Calculated properties

amorphous InGaZnO4 quenched at 270 K/ps, In atom (bonded to 6 O at 2.12 to 2.33 Å), sample 5, generated by quenching, no defect introduced | HSE06 on r²SCAN geometries (remark: such values missed their lab check, which had only other elements; a learned potential made the glass) | quadrupole coupling C_Q of ¹¹⁵In -212 MHz
methylated amorphous SiO2 as a model for SiOCH, with 2.8 Si–CH3 nm⁻² and 1.4 OH nm⁻², SiH2I2 adsorbed on a full inhibitor layer of (dimethylamino)trimethylsilane (bound by SiMe3(NMe2) + H* → SiC3H9* + C2H7N; 0.7 per nm²), simulation cell cross-section 1.45 nm² | HSE06-D3(BJ)//r²SCAN+rVV10 (remark: not checked against measurements; one patch of a glass that a learned potential made; the slab may have a lower form) | molecular adsorption energy (negative if bound) -0.79 eV
hydroxylated monoclinic HfO2(-111), with 2.3 terminal OH and 2.3 bridging OH per nm², band of the antisymmetric Hf-O stretch of O bonded to four Hf (mixed with the skeletal bend at Hf bonded to two Cl and three O; skeletal bend at Hf bonded to six O; one mode per cell) at the reacting site before the step (O)2HfCl2* + H2O → (O)2HfCl(OH)* + HCl (earlier: HfCl4 binds at O-H and loses Cl as HCl, then the grafted group loses Cl as HCl to another O-H), 1.3 nm² cell | r²SCAN+rVV10 (remark: less sure, as it couples to atoms that were held) | share of the named motion in the band 36 %
pristine Ru(0001), ordered monolayer of the alcohol C18H38O (R-OH → RO* + ½ H2, R = octadecyl), areal density 3.97 nm⁻², 1-molecule supercell | BEEF-vdW on rev-vdW-DF2 geometries (remark: this kind of calculation missed its lab check; such changes were mostly too negative) | change in work function on coating -1.78 eV
single interstitial Na atom in a-Si2N2O, total charge +1, sample mean over the set of cells | DFT (r2SCAN) (remark: a learned potential made the glass) | Bader charge of Na (at the transition state of migration) 0.86 e | net spin moment (at the transition state of migration) 0 μB | distance from Na to its nearest atom (at the transition state of migration) 2.10 Å | strain energy of the glass (at the transition state of migration) 1.07 eV
MgO in Fm-3m, Ge on Mg's site, in its lowest form at each charge | DFT (r2SCAN) (remark: not checked against measurements) | transition level above valence band (+2/0) 3.27 eV | pressure coefficient of the transition level's height above the valence band (+2/0) 25 meV/GPa | pressure coefficient of the transition level's depth below the conduction band (+2/0) 36 meV/GPa
tungsten disilicide (WSi2) in #139, Li diffusing by the vacancy mechanism, substitutional on the Si site, paired with V_Si | RPBE on r²SCAN geometries (remark: not checked against measurements; activation energies built on it missed their lab check) | migration barrier (within the (001) plane) 0.38 eV | upper bound on the migration barrier (in all three dimensions) 2.00 eV | top of the highest hop in which the guest moves (above the lowest guest-vacancy pair) 0.30 eV
amorphous In-Ga-Zn-O (In:Ga:Zn = 1:2:1), O atom (bonded to 1 Ga and 2 Zn; 2.93 Å from the defect) at interstitial H (charge -1; as H on metal; nearest metals Zn at 1.7 Å, Ga at 1.9 Å, Ga at 2.5 Å, Ga at 2.8 Å and Zn at 3.1 Å) | HSE06 on r²SCAN geometries (remark: such values missed their lab check; a learned potential made the glass; usually not the lowest form at this charge; includes a lasting rearrangement of the glass) | quadrupole coupling C_Q of ¹⁷O 5.22 MHz